Simulation summary

- KMn2SbSe [I4mm]: HSE06 computed band gap 1.3 eV
- sulfur(IV) chloride [P-1]: r²SCAN+rVV10 computed band gap 1.5 eV
- K<sub>4</sub>MgGa<sub>5</sub> [Imm2]: r2SCAN computed band gap 0.0 eV
- In2TeSe2 [Cc], start: r²SCAN: GW (G₀W₀@r²SCAN) computed band gap 1.9 eV
- Rb<sub>2</sub>KAg<sub>3</sub>As<sub>2</sub> [R-3m]: r²SCAN+rVV10 computed band gap 1.6 eV
- PbLa<sub>2</sub>S<sub>4</sub> [Cc]: DD-r²SCANH with spin-orbit coupling computed band gap 2.4 eV
- NaSbP2Se6 [P21]: G0W0 with spin-orbit coupling computed band gap 2.5 eV
- LiAu<sub>2</sub>PS<sub>4</sub> [I222]: HSE06 computed band gap 2.5 eV